{"compound": "Sn3Te2Se", "space_group": "C2/c, No. 15", "method": "r²SCAN+rVV10", "bulk elastic modulus [GPa]": 48}
{"compound": "YCuF5", "space_group": "C2/c, No. 15", "method": "r²SCAN shifted to the HSE06 gap", "absorption threshold for vertical transitions at α = 1 μm⁻¹ [eV]": 5.08, "computed offset of the absorption onset above the band gap [eV]": 0.03, "absorption threshold for vertical transitions at α = 10 μm⁻¹ [eV]": 5.84, "direct contribution to the absorption coefficient at 589 nm [per μm]": 0.00, "limiting efficiency of a 0.5-micrometre-thick solar cell based on the direct absorption spectrum [%]": 0.0}
{"compound": "PbLa2Cl8", "space_group": "C2/m, No. 12", "method": "r²SCAN+rVV10", "effective mass of electrons [m_0]": 8.70}
{"compound": "Ga4TiO8", "space_group": "C2/m, No. 12", "method": "r2SCAN meta-GGA", "avg. Bader vol. (Ga) [Å^3]": 7.8, "avg. Bader vol. (Ti) [Å^3]": 6.8, "avg. Bader vol. (O) [Å^3]": 13.2}
{"compound": "La3ZnN", "space_group": "R-3c, No. 167", "method": "r²SCAN+rVV10", "mean atomic volume [Å3/atom]": 25.5}
{"compound": "NaMgUBr6", "space_group": "P-31c, No. 163", "method": "r²SCAN+U", "net magnetization [μB per atom]": 0.33}
{"compound": "La3Ir2Cu3", "space_group": "Cmcm", "method": "r2SCAN meta-GGA", "n(La 5d) per atom summed over filled states": 2.2, "occupied La 5d band center relative to the Fermi level [eV]": -2.55, "n(La 4f) per atom summed over filled states": 0.2, "occupied La 4f band center relative to the Fermi level [eV]": -2.03, "n(Ir 5d) per atom summed over filled states": 8.2, "occupied Ir 5d band center relative to the Fermi level [eV]": -2.39}
{"compound": "C2H6N4S", "space_group": "C2/c, No. 15", "method": "r²SCAN+rVV10 shifted to the HSE06 gap", "absorption threshold for vertical transitions at α = 1 μm⁻¹ [eV]": 4.33, "computed offset of the absorption onset above the band gap [eV]": 0.10, "absorption threshold for vertical transitions at α = 10 μm⁻¹ [eV]": 4.43, "direct contribution to the absorption coefficient at 589 nm [per μm]": 0.00, "limiting efficiency of a 0.5-micrometre-thick solar cell based on the direct absorption spectrum [%]": 0.0}
{"compound": "KIn(BF4)2", "space_group": "P-3, No. 147", "method": "r2SCAN meta-GGA", "first-neighbor distance r(B–F) [Å]": 1.40, "first-neighbor distance r(K–F) [Å]": 2.63, "first-neighbor distance r(In–F) [Å]": 3.01}
{"compound": "Hf2Ti4TaNb2", "space_group": "P-1, No. 2", "method": "r2SCAN meta-GGA", "n(Nb 4d) per atom summed over filled states": 4.5, "occupied Nb 4d band center relative to the Fermi level [eV]": -1.77}
{"compound": "Ba2Pt3AgSb4", "space_group": "P-4m2, No. 115", "method": "r²SCAN+rVV10", "zz component of the Ba electric-field-gradient tensor in its principal axis system [×10²¹ V/m²]": -2.32, "asymmetry parameter of the electric field gradient at Ba": 0.65, "abs(CQ) for Ba [MHz]": 13.3, "highest Ba NQR frequency [MHz]": 7.09, "zz component of the Ag electric-field-gradient tensor in its principal axis system [×10²¹ V/m²]": -1.54, "asymmetry parameter of the electric field gradient at Ag": 0.00}
{"compound": "Rb3CoO2", "space_group": "Pnma, No. 62", "method": "r2SCAN meta-GGA", "bulk/shear modulus ratio": 2.92, "vl [km s⁻¹]": 3.07, "transverse elastic wave velocity vt [km s⁻¹]": 1.49, "average acoustic velocity [km s⁻¹]": 1.67, "Debye temp. [K]": 172, "minimal lattice thermal conductivity (k_min) [W/m-K]": 0.40}
{"compound": "RbMnF4", "space_group": "P21/c, No. 14", "method": "r²SCAN+U", "depth of the opposite-spin VBM below the overall VBM [eV]": 2.31, "onset of opposite-spin states above the bottom of the conduction band [eV]": 1.78}
{"compound": "Ti2GaAl5", "space_group": "Pbam, No. 55", "method": "r2SCAN meta-GGA", "reflectance (λ = 450 nm) [%]": 46, "reflectance (λ = 550 nm) [%]": 50, "reflectance (λ = 633 nm) [%]": 44, "reflectance (λ = 650 nm) [%]": 43}
{"compound": "SrCa2F6", "space_group": "I4/mmm, No. 139", "method": "r2SCAN meta-GGA", "avg. Bader vol. (Sr) [Å^3]": 15.8, "avg. Bader vol. (Ca) [Å^3]": 11.6, "avg. Bader vol. (F) [Å^3]": 14.9}
{"compound": "C20H14F4N4O2", "space_group": "P-1", "method": "r²SCAN+rVV10", "n(C 2p) per atom summed over filled states": 2.6, "occupied C 2p band center relative to the valence band maximum [eV]": -4.98, "n(H 1s) per atom summed over filled states": 0.7, "occupied H 1s band center relative to the valence band maximum [eV]": -5.60, "n(O 2p) per atom summed over filled states": 4.7, "occupied O 2p band center relative to the valence band maximum [eV]": -2.41}
{"compound": "trithiazyl trifluoride", "space_group": "R-3, No. 148", "method": "r²SCAN+rVV10", "average net Bader charge per N atom [e]": -1.61, "average net Bader charge per S atom [e]": 2.27, "average net Bader charge per F atom [e]": -0.66}
{"compound": "Rb2TlAcF8", "space_group": "P2/m, No. 10", "method": "r²SCAN shifted to the HSE06 gap", "refractive index at 589 nm at 33° to the c axis": 1.52, "b-axis refractive index at 589 nm": 1.55, "refractive index at 589 nm in a direction 37° from the a axis": 1.57}
{"compound": "TaGeSi", "space_group": "P4/nmm, No. 129", "method": "r2SCAN meta-GGA", "plasma frequency [eV]": 4.23, "vF,rms [×10⁵ m/s]": 5.18, "product of resistivity and mean free path [×10⁻¹⁶ Ω m²]": 14.9, "minimum unscreened plasma frequency [eV]": 3.06, "ħω_p (max) [eV]": 4.71, "ρλ along the most favorable axis [×10⁻¹⁶ Ω m²]": 12.2}
{"compound": "Ag4TeO5", "space_group": "I4/m", "method": "r2SCAN meta-GGA", "bulk/shear modulus ratio": 2.77, "vl [km s⁻¹]": 4.22, "transverse elastic wave velocity vt [km s⁻¹]": 2.08, "average acoustic velocity [km s⁻¹]": 2.34, "Debye temp. [K]": 291, "minimal lattice thermal conductivity (k_min) [W/m-K]": 0.81}
{"compound": "Zr4InSn", "space_group": "P4/mcc, No. 124", "method": "r2SCAN meta-GGA", "mean imaginary dielectric constant ε₂ due to interband transitions at wavelengths of 800 to 2500 nm": 29}
{"compound": "Ba2Br3Cl", "space_group": "P-4m2", "method": "r²SCAN+rVV10", "effective mass of electrons [m_0]": 0.78}
{"compound": "BaSrAg", "space_group": "Pbca", "method": "r2SCAN meta-GGA", "zz component of the Ba electric-field-gradient tensor in its principal axis system [×10²¹ V/m²]": 4.11, "asymmetry parameter of the electric field gradient at Ba": 0.86, "abs(CQ) for Ba [MHz]": 23.5, "highest Ba NQR frequency [MHz]": 13.1, "zz component of the Sr electric-field-gradient tensor in its principal axis system [×10²¹ V/m²]": 2.23, "asymmetry parameter of the electric field gradient at Sr": 0.51}
{"compound": "Ca8AuBi5", "space_group": "I-4, No. 82", "method": "HSE06 hybrid DFT", "computed band gap Eg [eV]": 0.85}